compound & space group & system & experimental value & theory & theoretical energy band gap [eV] \\
\hline
Hf2MoRu & P4/mmm & - & - & r²SCAN & 0.00 \\
HgNi & Pm$\bar{3}$m & biaxial ε$_∥$ = -2.25%, (001) plane & - & vdW-DF2 & 0.00 \\
Be$_3$HgS$_2$Se$_2$ & Pmm2 & +1.6% biaxial (001) strain at constant perpendicular cell length & - & GW (G0W0@PBE) & 2.40 \\
AlBiO$_3$ & Cm & with the lattice vectors of BiGaO$_3$ & - & HSE06 & 3.64 \\
β-cristobalite SiO2 & I-42d & - & SiO2 (amorphous, fused silica): band gap = 9.0 eV (298 K) & r²SCAN+rVV10 & 6.56 \\
MoNb$_2$Ru & C2/m & - & - & r²SCAN & 0.00 \\
Ba2SrCl6 & P-62m & +1.5% shear strain between [1-100] and [0001] & - & HSE06 & 5.61 \\
ordered Rb$_2$S$_{0.5}$Se$_{0.5}$ & P4/mmm & with the lattice vectors of K$_4$SSe & - & r²SCAN & 2.53 \\
ordered Mg$_{0.5}$Cd$_{0.5}$PbP$_2$ & I$\bar{4}$ & - & - & HISS & 0.93 \\
Ag$_2$Au$_3$Cu & C2/m & uniaxial strain ε = -1.5% along [010] & - & HSE12s+SOC & 0.00 \\
AgAlS$_2$Se$_2$Zn$_2$ & Fmm2 & - & - & evGW0@PBEsol & 2.71 \\
Al$_2$IrPt$_2$ & P$\bar{3}$m1 & under 20 GPa pressure & - & HSE06 & 0.00 \\